{"compound": "dissociative ionization of gaseous RhCl2(NH2) by electron impact to give RhCl2 + NH2⁺ + 2 e⁻", "method": "B2GP-PLYP-D3(BJ)//ωB97X-D3(BJ)", "remark": "not checked against measurements; a ground state's spin is unsure", "thermodynamic energy threshold E_thr at 0 K [eV]": 13.55}